Relaxed structures from a DFT study of these cases:
- MoCl5 adsorbed on a full inhibitor layer of hexanethiol (bound by HexSH → C6H13S* + ½ H2; 5.9 per nm²) on bare Mo(110)
- the reaction [C6H13S]* + MoCl5 → Cl* + [C6H13S]MoCl4* at a full inhibitor layer of hexanethiol (bound by HexSH → C6H13S* + ½ H2; 5.9 per nm²) on bare Mo(110)
- the reaction MoCl5 → MoCl4* + Cl* at a full inhibitor layer of hexanethiol (bound by HexSH → C6H13S* + ½ H2; 5.9 per nm²) on bare Mo(110)
- MoCl5 adsorbed on a full inhibitor layer of hexanethiol (bound by HexSH → C6H13S* + ½ H2; 5.9 per nm²), less one molecule per cell, on bare Mo(110)
- the reaction MoCl5 → MoCl5* (between the inhibitors) at a full inhibitor layer of hexanethiol (bound by HexSH → C6H13S* + ½ H2; 5.9 per nm²), less one molecule per cell, on bare Mo(110)
- the reaction [C6H13S]* + MoCl5 → Cl* + [C6H13S]MoCl4* at a full inhibitor layer of hexanethiol (bound by HexSH → C6H13S* + ½ H2; 5.9 per nm²), less one molecule per cell, on bare Mo(110)

They can include metastable forms and reference structures, such as a clean host or a free molecule. Learned potentials proposed many of the starting structures, and made any amorphous part.

A slab (C48Cl5H104Mo89S8, net moment 1.7 μB), relaxed in r2SCAN+rVV10 with the first 44 atoms held:
254
Lattice="12.9631 0 0 -6.1003 11.8623 0 0 0 32.5" pbc="T T F"
Mo 6.482 0 6
Mo 9.15 0.539 6
Mo 11.819 1.078 6
Mo 1.525 1.618 6
Mo 4.194 2.157 6
Mo 6.863 2.696 6
Mo 9.532 3.235 6
Mo -0.762 3.774 6
Mo 1.906 4.314 6
Mo 4.575 4.853 6
Mo 7.244 5.392 6
Mo -3.05 5.931 6
Mo -0.381 6.47 6
Mo 2.288 7.01 6
Mo 4.957 7.549 6
Mo 7.625 8.088 6
Mo -2.669 8.627 6
Mo 0 9.166 6
Mo 2.669 9.706 6
Mo 5.338 10.245 6
Mo -4.957 10.784 6
Mo -2.288 11.323 6
Mo 0 0 8.223
Mo 2.669 0.539 8.223
Mo 5.338 1.078 8.223
Mo 8.007 1.618 8.223
Mo 10.676 2.157 8.223
Mo 0.381 2.696 8.223
Mo 3.05 3.235 8.223
Mo 5.719 3.774 8.223
Mo 8.388 4.314 8.223
Mo -1.906 4.853 8.223
Mo 0.763 5.392 8.223
Mo 3.431 5.931 8.223
Mo 6.1 6.47 8.223
Mo 8.769 7.01 8.223
Mo -1.525 7.549 8.223
Mo 1.144 8.088 8.223
Mo 3.813 8.627 8.223
Mo 6.482 9.166 8.223
Mo -3.813 9.706 8.223
Mo -1.144 10.245 8.223
Mo 1.525 10.784 8.223
Mo 4.194 11.323 8.223
Mo 11.803 1.103 10.43
Mo 4.217 2.126 10.434
Mo -0.732 3.746 10.434
Mo 4.556 4.864 10.445
Mo 7.267 5.377 10.438
Mo -3.037 5.93 10.443
Mo -0.392 6.49 10.427
Mo 2.312 6.991 10.422
Mo 7.603 8.113 10.428
Mo -2.647 8.612 10.43
Mo 2.656 9.719 10.446
Mo -2.311 11.331 10.437
Mo 6.49 0.008 10.499
Mo 9.147 0.526 10.453
Mo 1.55 1.613 10.47
Mo 6.875 2.712 10.472
Mo 9.506 3.231 10.497
Mo 1.919 4.303 10.458
Mo 4.955 7.553 10.463
Mo -0.009 9.163 10.451
Mo 5.355 10.238 10.45
Mo -4.976 10.785 10.458
Mo 12.932 0.018 12.583
Mo 5.248 1.041 12.596
Mo 10.696 2.16 12.647
Mo 3.057 3.2 12.63
Mo 5.71 3.754 12.582
Mo -1.855 4.865 12.55
Mo 0.785 5.416 12.561
Mo 6.121 6.49 12.56
Mo 8.743 7.072 12.56
Mo 1.153 8.07 12.558
Mo 3.796 8.639 12.572
Mo -3.823 9.691 12.555
Mo -1.171 10.269 12.61
Mo 4.19 11.354 12.594
Mo 2.669 0.553 12.667
Mo 0.346 2.7 12.713
Mo 8.454 4.408 12.732
Mo -1.524 7.547 12.75
Mo 1.48 10.759 12.71
Mo 8.005 1.612 12.776
Mo 3.472 5.954 12.76
Mo 6.461 9.165 12.771
S -2.967 6.023 14.32
S 7.142 3.21 14.389
S 2.102 4.532 14.368
S 4.86 7.379 14.399
S -0.148 8.928 14.369
S -5.067 10.643 14.354
S 2.785 11.818 14.479
S -1.111 2.8 14.698
H 11.569 0.572 15.65
H 4.721 2.785 15.794
H 2.607 9.914 15.876
C 11.801 1.552 16.076
H 1.766 2.977 16.086
H 4.745 5.702 16.067
C 9.993 5.698 16.129
H -0.106 7.35 16.114
C 2.687 10.974 16.132
H 5.647 1.352 16.172
C 6.787 3.17 16.193
C 1.98 4.047 16.153
H 10.1 4.614 16.185
H 7.867 5.868 16.236
C 4.825 6.789 16.171
C -0.187 8.439 16.15
C -4.946 10.654 16.201
H -0.02 4.774 16.397
H -2.316 8.548 16.362
H -3.992 10.174 16.429
H -0.16 1.525 16.512
C 5.51 2.402 16.454
H 6.69 4.216 16.49
H -2.064 6.155 16.53
H 2.755 7.261 16.48
H 5.905 10.317 16.456
H -4.875 11.71 16.476
H 9.78 1.986 16.626
H 2.981 4.171 16.572
H 5.809 7.029 16.58
H 0.727 8.836 16.595
H 3.664 11.149 16.587
H 0.6 11.241 16.552
H 7.658 2.74 16.693
H 6.902 8.893 16.708
C 8.739 6.17 16.828
H 8.713 7.264 16.877
C -1.421 8.893 16.896
H -1.47 9.989 16.91
C 6.851 9.972 16.892
C 0.921 4.768 16.96
C 3.709 7.366 17.014
C 1.567 11.45 17.027
H 7.729 0.673 17.148
C 10.775 2.034 17.089
H 1.214 5.809 17.126
H 3.877 8.438 17.16
H 10.966 3.094 17.292
H 3.058 1.862 17.535
C 5.074 2.505 17.91
H 4.14 0.571 18.005
H 0.432 3.02 18.107
H 4.825 3.55 18.144
H 8.809 4.468 18.126
C 3.879 1.616 18.22
H 3.426 5.599 18.217
C 8.688 5.554 18.223
H 10.591 0.235 18.289
C 0.733 4.057 18.299
H -1.347 7.246 18.281
C -1.397 8.341 18.319
H 1.585 9.701 18.296
C 10.77 1.307 18.429
H 6.547 5.488 18.424
C 3.644 6.664 18.371
C 6.89 10.279 18.386
C 1.642 10.79 18.403
H 6.869 11.365 18.514
H 5.908 2.246 18.574
H -1.263 4.739 18.731
H -3.514 8.437 18.689
H 1.699 3.991 18.814
H 9.552 5.898 18.804
H 4.633 6.697 18.841
H -0.471 8.659 18.813
H 4.793 9.931 18.777
H -5.113 9.956 18.801
H 2.624 10.992 18.845
H 11.763 1.387 18.887
H 8.732 1.799 18.937
H 1.634 7.283 18.867
H -0.43 11.075 18.921
C 7.415 5.828 19.005
H 7.287 6.909 19.147
H 1.332 1.24 19.236
C -0.283 4.702 19.23
H 5.828 8.575 19.184
C -2.582 8.755 19.176
C 5.768 9.671 19.214
H -2.627 9.85 19.239
C 2.626 7.248 19.342
C 9.733 1.888 19.385
H -0.001 5.743 19.424
C 0.558 11.262 19.362
H 6.731 0.486 19.488
H 9.919 2.962 19.497
H 2.894 8.287 19.566
C 3.393 1.741 19.655
H -3.781 11.726 19.731
C 2.137 0.927 19.909
H 3.205 2.796 19.884
H 7.622 4.056 20.186
H 4.182 1.429 20.348
H -0.618 2.9 20.354
C 7.422 5.12 20.354
H 2.292 5.411 20.411
H -2.45 7.071 20.499
H 9.588 0.157 20.648
C -0.415 3.958 20.555
H 5.281 4.859 20.572
C 2.543 6.453 20.64
C -2.52 8.162 20.578
H 0.58 9.506 20.596
C 5.824 10.154 20.66
C 0.631 10.593 20.728
H 5.755 11.246 20.67
C 9.732 1.237 20.762
H 1.785 1.026 20.934
H 10.504 4.575 20.939
H 8.261 5.496 20.951
H 8.315 8.199 20.987
H 0.545 3.978 21.083
C 6.125 5.276 21.129
H 3.535 6.417 21.101
H -1.595 8.487 21.065
H 6.807 9.922 21.081
H 10.72 1.363 21.216
H 0.551 7.11 21.2
H 3.741 9.786 21.153
H 1.611 10.792 21.176
H -1.459 10.903 21.236
H 7.671 1.713 21.269
H 5.91 6.331 21.323
C -3.713 8.542 21.442
C -1.498 4.525 21.46
C 4.738 9.56 21.542
C 1.546 7.01 21.644
H 4.824 8.472 21.601
H -3.778 9.625 21.576
C 8.673 1.801 21.699
C -0.468 11.057 21.67
H -1.242 5.533 21.795
H 5.72 0.259 21.897
H 8.856 2.857 21.907
H 1.852 7.999 21.994
H 6.165 4.765 22.091
H -1.62 3.913 22.354
H -3.644 8.097 22.435
H 1.457 6.356 22.513
H 4.793 9.953 22.558
H -0.442 10.522 22.62
H 8.671 1.274 22.654
Cl 3.18 3.436 22.716
Cl -0.176 1.329 23.082
Cl 2.872 0.266 23.441
Mo 1.699 2.257 23.984
Cl 0.511 4.254 24.371
Cl 2.116 1.979 26.159

A slab (C48Cl5H104Mo89S8, net moment 1.8 μB), relaxed in r2SCAN+rVV10 with the first 44 atoms held:
254
Lattice="12.9631 0 0 -6.1003 11.8623 0 0 0 32.5" pbc="T T F"
Mo 6.482 0 6
Mo 9.15 0.539 6
Mo 11.819 1.078 6
Mo 1.525 1.618 6
Mo 4.194 2.157 6
Mo 6.863 2.696 6
Mo 9.532 3.235 6
Mo -0.762 3.774 6
Mo 1.906 4.314 6
Mo 4.575 4.853 6
Mo 7.244 5.392 6
Mo -3.05 5.931 6
Mo -0.381 6.47 6
Mo 2.288 7.01 6
Mo 4.957 7.549 6
Mo 7.625 8.088 6
Mo -2.669 8.627 6
Mo 0 9.166 6
Mo 2.669 9.706 6
Mo 5.338 10.245 6
Mo -4.957 10.784 6
Mo -2.288 11.323 6
Mo 0 0 8.223
Mo 2.669 0.539 8.223
Mo 5.338 1.078 8.223
Mo 8.007 1.618 8.223
Mo 10.676 2.157 8.223
Mo 0.381 2.696 8.223
Mo 3.05 3.235 8.223
Mo 5.719 3.774 8.223
Mo 8.388 4.314 8.223
Mo -1.906 4.853 8.223
Mo 0.763 5.392 8.223
Mo 3.431 5.931 8.223
Mo 6.1 6.47 8.223
Mo 8.769 7.01 8.223
Mo -1.525 7.549 8.223
Mo 1.144 8.088 8.223
Mo 3.813 8.627 8.223
Mo 6.482 9.166 8.223
Mo -3.813 9.706 8.223
Mo -1.144 10.245 8.223
Mo 1.525 10.784 8.223
Mo 4.194 11.323 8.223
Mo 11.803 1.104 10.429
Mo 4.217 2.126 10.431
Mo -0.735 3.748 10.434
Mo 4.559 4.861 10.448
Mo 7.267 5.378 10.438
Mo -3.035 5.932 10.448
Mo -0.396 6.488 10.428
Mo 2.313 6.988 10.42
Mo 7.605 8.113 10.429
Mo -2.648 8.612 10.431
Mo -0.008 9.165 10.447
Mo 2.656 9.721 10.446
Mo 5.356 10.236 10.444
Mo -2.313 11.333 10.433
Mo 6.495 0.01 10.501
Mo 9.145 0.526 10.455
Mo 1.55 1.611 10.465
Mo 6.872 2.716 10.466
Mo 9.507 3.23 10.499
Mo 1.919 4.303 10.456
Mo 4.957 7.553 10.461
Mo -4.976 10.785 10.454
Mo 1.156 8.057 12.546
Mo 12.934 0.013 12.584
Mo 5.256 1.043 12.593
Mo 10.696 2.162 12.648
Mo 3.057 3.203 12.624
Mo 5.708 3.749 12.585
Mo -1.86 4.867 12.566
Mo 0.785 5.416 12.559
Mo 6.122 6.49 12.561
Mo 8.745 7.069 12.564
Mo 3.803 8.641 12.569
Mo -3.825 9.695 12.561
Mo -1.186 10.274 12.601
Mo 4.196 11.347 12.586
Mo 2.668 0.554 12.658
Mo 0.349 2.699 12.703
Mo 8.442 4.395 12.725
Mo 1.467 10.745 12.732
Mo 8.01 1.617 12.788
Mo 3.475 5.956 12.761
Mo -1.516 7.557 12.758
Mo 6.459 9.166 12.766
S -2.948 6.067 14.334
S -0.085 9.01 14.344
S 7.138 3.221 14.404
S 2.112 4.541 14.361
S 4.856 7.386 14.394
S -5.077 10.646 14.366
S 2.79 11.847 14.442
S -1.099 2.849 14.674
H 11.624 0.648 15.688
H 2.683 10.101 16.014
C 11.846 1.642 16.084
H 4.712 5.771 16.12
H 1.87 3.036 16.154
H 4.886 3.2 16.19
C 7.013 3.423 16.228
C 2.012 4.12 16.162
C -2.926 5.838 16.161
C 4.798 6.86 16.183
H -0.007 7.562 16.196
C -0.1 8.651 16.153
C -4.954 10.701 16.218
C 2.728 11.183 16.164
H -0.024 4.763 16.342
H 10.026 4.753 16.283
H 7.946 6.278 16.337
H -2.227 8.772 16.332
H 7.044 4.505 16.377
H 2.733 7.393 16.424
H -0.109 1.641 16.508
H -1.958 6.211 16.505
H -4.011 10.205 16.456
H 5.893 10.427 16.48
H 0.633 11.482 16.525
H -4.857 11.762 16.461
H 9.829 2.074 16.633
H 2.999 4.332 16.576
H 5.777 7.11 16.597
H 0.811 9.09 16.564
H 3.698 11.43 16.601
H 5.728 1.754 16.7
H 7.912 2.987 16.668
C 5.731 2.844 16.791
H 6.85 8.981 16.758
H -1.389 10.236 16.828
C 0.905 4.826 16.919
C 8.875 6.489 16.88
H 8.984 7.579 16.877
C -1.341 9.141 16.864
C 6.829 10.065 16.924
H 1.151 5.886 17.032
C 3.673 7.481 16.984
C 1.591 11.704 17.01
H 7.761 0.93 17.085
C 10.825 2.147 17.088
H 3.87 8.55 17.117
H 11.008 3.215 17.25
H 3.462 2.833 18.219
H 0.478 3.123 18.171
C 5.563 3.272 18.246
H 3.287 5.75 18.207
C 0.725 4.185 18.294
H 5.531 4.37 18.281
H 8.752 4.858 18.271
C 8.807 5.954 18.307
H -1.307 7.55 18.307
C -1.329 8.647 18.307
H 1.591 10.001 18.325
H 10.661 0.392 18.351
C 3.546 6.805 18.35
C 6.859 10.384 18.418
C 1.65 11.093 18.405
C 10.836 1.469 18.451
H -1.306 4.83 18.647
H 6.699 6.227 18.635
H 6.88 11.47 18.555
H -3.437 8.8 18.686
H 4.74 10.136 18.745
H 6.453 2.986 18.819
H 1.677 4.196 18.833
H 9.746 6.186 18.823
H 4.525 6.806 18.844
H 1.552 7.507 18.786
H -0.394 8.96 18.785
H 2.631 11.301 18.846
H 11.829 1.566 18.905
C 4.303 2.73 18.915
H 7.795 10.024 18.857
H -0.422 11.407 18.923
H 8.793 1.954 18.951
H 4.403 1.655 19.105
C 7.645 6.474 19.136
H 5.687 8.71 19.117
C -0.336 4.847 19.164
H 7.685 7.568 19.193
C -2.498 9.119 19.155
C 5.686 9.805 19.199
H -2.531 10.217 19.184
H -0.085 5.905 19.31
C 2.531 7.454 19.284
C 9.795 2.074 19.387
C 0.57 11.578 19.362
H 6.757 0.799 19.507
H 9.966 3.156 19.459
H 2.833 8.488 19.48
H 4.01 4.536 20.021
C 3.978 3.459 20.215
H -0.681 3.101 20.366
H 2.064 5.681 20.408
H 2.957 3.218 20.518
C -0.451 4.159 20.518
H 7.639 4.788 20.461
C 7.646 5.882 20.54
H -2.378 7.477 20.533
H 0.592 9.783 20.517
C 2.388 6.706 20.607
C -2.431 8.572 20.576
H 9.695 0.385 20.706
C 5.716 10.218 20.665
C 0.665 10.86 20.702
H 5.757 11.308 20.731
C 9.825 1.469 20.783
H 5.525 6.058 20.933
H 0.529 4.163 20.999
H -2.469 4.807 20.996
H 8.587 6.145 21.035
H 8.421 8.617 21.035
H -1.495 8.899 21.037
H 3.588 10.034 21.039
Cl 1.49 1.025 21.086
H 5.962 3.264 21.102
H 3.374 6.617 21.076
H 0.438 7.495 21.135
H 6.653 9.879 21.118
H 1.665 11.019 21.121
H 10.821 1.614 21.212
H 7.765 1.873 21.333
H -1.385 11.303 21.292
C 4.911 3.118 21.365
C 6.476 6.345 21.39
C -3.604 9.007 21.437
C -1.475 4.784 21.451
H 6.48 7.432 21.504
H 4.509 8.597 21.467
C 4.535 9.69 21.463
H -3.687 10.095 21.474
C 1.425 7.359 21.585
C 8.774 2.044 21.718
H 4.77 2.079 21.661
H -1.204 5.811 21.709
C -0.379 11.283 21.72
H 8.903 3.121 21.846
H 1.785 8.34 21.902
H 5.93 0.418 22.108
H 4.702 3.738 22.237
H -1.549 4.22 22.383
H 6.506 5.906 22.388
H 1.3 6.744 22.478
H -3.508 8.644 22.461
H 4.576 10.028 22.499
H -0.398 10.604 22.574
H 8.832 1.586 22.707
Cl 1.862 3.6 23.189
Cl 12.158 0.708 23.425
Mo 1.347 1.413 23.507
Cl -3.074 11.799 23.793
Cl 1.18 1.759 25.795

A slab (C48H104Mo88S8), relaxed in r2SCAN+rVV10 with the first 44 atoms held:
248
Lattice="12.9631 0 0 -6.1003 11.8623 0 0 0 30" pbc="T T F"
Mo 6.482 0 6
Mo 9.15 0.539 6
Mo 11.819 1.078 6
Mo 1.525 1.618 6
Mo 4.194 2.157 6
Mo 6.863 2.696 6
Mo 9.532 3.235 6
Mo -0.762 3.774 6
Mo 1.906 4.314 6
Mo 4.575 4.853 6
Mo 7.244 5.392 6
Mo -3.05 5.931 6
Mo -0.381 6.47 6
Mo 2.288 7.01 6
Mo 4.957 7.549 6
Mo 7.625 8.088 6
Mo -2.669 8.627 6
Mo 0 9.166 6
Mo 2.669 9.706 6
Mo 5.338 10.245 6
Mo -4.957 10.784 6
Mo -2.288 11.323 6
Mo 0 0 8.223
Mo 2.669 0.539 8.223
Mo 5.338 1.078 8.223
Mo 8.007 1.618 8.223
Mo 10.676 2.157 8.223
Mo 0.381 2.696 8.223
Mo 3.05 3.235 8.223
Mo 5.719 3.774 8.223
Mo 8.388 4.314 8.223
Mo -1.906 4.853 8.223
Mo 0.763 5.392 8.223
Mo 3.431 5.931 8.223
Mo 6.1 6.47 8.223
Mo 8.769 7.01 8.223
Mo -1.525 7.549 8.223
Mo 1.144 8.088 8.223
Mo 3.813 8.627 8.223
Mo 6.482 9.166 8.223
Mo -3.813 9.706 8.223
Mo -1.144 10.245 8.223
Mo 1.525 10.784 8.223
Mo 4.194 11.323 8.223
Mo 9.151 0.522 10.442
Mo 11.803 1.101 10.431
Mo 4.215 2.125 10.437
Mo -0.733 3.748 10.434
Mo 4.553 4.866 10.445
Mo 7.264 5.374 10.438
Mo -3.044 5.929 10.442
Mo -0.387 6.489 10.434
Mo 2.31 6.997 10.428
Mo 7.604 8.11 10.434
Mo -2.647 8.609 10.428
Mo 5.357 10.237 10.449
Mo -2.305 11.33 10.448
Mo 6.484 0.002 10.483
Mo 1.551 1.614 10.47
Mo 6.878 2.706 10.472
Mo 9.509 3.236 10.484
Mo 1.917 4.307 10.462
Mo 4.953 7.554 10.468
Mo -0.009 9.165 10.458
Mo 2.659 9.717 10.451
Mo -4.971 10.787 10.45
Mo -1.869 4.87 12.537
Mo -3.822 9.677 12.541
Mo 12.918 0.012 12.569
Mo 5.25 1.05 12.604
Mo 10.682 2.15 12.637
Mo 3.045 3.201 12.632
Mo 5.7 3.765 12.582
Mo 0.78 5.42 12.566
Mo 6.111 6.493 12.564
Mo 8.74 7.065 12.567
Mo 1.143 8.09 12.574
Mo 3.796 8.644 12.578
Mo -1.147 10.269 12.616
Mo 4.186 11.353 12.611
Mo 2.666 0.543 12.685
Mo 7.997 1.627 12.688
Mo 0.337 2.707 12.711
Mo 8.44 4.391 12.746
Mo -1.533 7.536 12.745
Mo 6.474 9.182 12.748
Mo 1.502 10.795 12.696
Mo 3.463 5.951 12.774
S -3.013 5.949 14.328
S -4.863 10.842 14.33
S 7.111 3.13 14.381
S 2.092 4.507 14.385
S 4.854 7.36 14.412
S -0.199 8.85 14.404
S 2.809 11.778 14.55
S -1.118 2.759 14.705
H 11.616 0.497 15.601
H 2.535 9.685 15.715
H 4.765 2.642 15.917
C 11.849 1.469 16.043
H -0.178 7.119 16.012
H 1.953 2.868 16.068
H 10.071 4.445 16.117
C 9.998 5.534 16.123
H 4.966 5.682 16.088
C -0.201 8.204 16.143
C 2.715 10.703 16.07
H 5.708 1.205 16.235
C 6.854 3.022 16.205
C 2.084 3.949 16.163
C 4.93 6.773 16.186
C -4.654 10.846 16.169
H 7.885 5.771 16.34
H -3.656 10.438 16.346
H 1.438 0.033 16.474
H -0.1 1.443 16.452
C 5.589 2.254 16.528
H 3.09 4.144 16.546
H 0.043 4.494 16.516
H -2.026 5.933 16.51
H 2.829 7.021 16.543
H -2.31 8.38 16.487
H 6.243 10.341 16.461
H 3.718 10.748 16.507
H 7.748 2.56 16.631
H 6.786 4.055 16.554
H 5.891 7.123 16.573
H 0.752 8.515 16.577
H 7.346 8.984 16.617
H 0.668 11.04 16.602
H 9.841 1.852 16.657
C 8.794 6.002 16.908
C 7.223 10.047 16.859
C 1.006 4.559 17.037
H 8.807 7.091 17.03
C -1.373 8.654 16.987
C 1.661 11.187 17.045
C 10.845 1.901 17.099
C 3.777 7.228 17.056
H -1.374 9.748 17.071
H 7.874 0.405 17.195
H 1.212 5.62 17.209
H 3.829 8.313 17.194
H 11.024 2.957 17.336
H 3.175 1.803 17.849
C 5.249 2.362 18.011
H 8.845 4.217 18.083
H 10.697 0.05 18.213
H 4.25 0.462 18.186
H 0.69 2.763 18.174
H 5.05 3.415 18.258
C 8.778 5.297 18.26
H 3.681 5.451 18.273
H -1.282 6.927 18.268
H 1.644 9.405 18.26
C 10.881 1.114 18.403
C 4.057 1.514 18.434
C 0.932 3.816 18.37
C 3.81 6.532 18.418
C -1.295 8.019 18.374
C 7.26 10.274 18.364
C 1.745 10.487 18.397
H 6.124 2.078 18.611
H 6.65 5.323 18.552
H -5.796 11.349 18.553
H 5.191 9.779 18.717
H 11.888 1.175 18.834
H 1.925 3.81 18.838
H 9.684 5.562 18.82
H -0.335 8.281 18.834
H -4.722 9.987 18.756
H 2.748 10.639 18.82
H -1.079 4.378 18.903
H 4.803 6.658 18.863
H -3.387 8.142 18.872
H 8.86 1.559 18.997
H 1.769 6.988 18.959
H 6.301 8.459 19.024
H -0.302 10.802 18.98
C 7.556 5.564 19.122
C 6.177 9.543 19.141
C -2.421 8.41 19.319
C 9.872 1.643 19.417
C -0.079 4.381 19.359
H 7.489 6.632 19.366
C 2.769 7.034 19.41
H -2.435 9.501 19.443
C 0.7 10.965 19.397
H 6.896 0.187 19.537
H 10.044 2.716 19.565
H 0.155 5.432 19.568
H 2.957 8.092 19.624
H 1.664 1.074 19.823
C 3.752 1.642 19.92
H 7.698 3.682 20.128
H 3.557 2.695 20.158
H -3.348 11.594 20.157
C 2.571 0.79 20.362
H -0.335 2.549 20.447
C 7.581 4.736 20.4
H 4.645 1.365 20.493
H 2.557 5.195 20.499
H -2.244 6.654 20.538
H 0.721 9.185 20.59
C 6.196 9.909 20.62
H 3.688 11.722 20.611
C -0.117 3.6 20.668
H 5.442 4.612 20.699
C 2.778 6.247 20.715
C -2.294 7.739 20.681
C 0.8 10.265 20.746
H 6.071 10.993 20.714
C 9.917 0.937 20.765
H 8.473 5.001 20.982
H 7.186 9.685 21.029
H 0.882 3.609 21.121
H 3.789 6.26 21.132
H -1.34 8.028 21.137
H 4.128 9.432 21.064
H 10.915 1.061 21.203
H 10.823 4.14 21.228
H 8.566 7.766 21.205
H 1.797 10.434 21.17
H 7.862 1.352 21.324
C 6.337 4.901 21.257
H -1.265 10.58 21.33
H 2.37 0.894 21.431
H 0.782 6.813 21.352
H 5.248 8.109 21.366
C 5.129 9.193 21.433
H 6.21 5.941 21.571
C -3.437 8.077 21.626
C 8.867 1.445 21.744
C -1.137 4.133 21.664
C -0.261 10.717 21.739
C 1.799 6.777 21.752
H -3.49 9.154 21.808
H 9.027 2.5 21.978
H -0.901 5.157 21.962
H -0.148 11.776 21.983
H 2.067 7.791 22.059
H 6.382 4.286 22.158
H 5.169 9.47 22.489
H -1.174 3.521 22.568
H 1.781 6.15 22.646
H -3.322 7.582 22.592
H 8.889 0.886 22.682
H -0.202 10.154 22.673
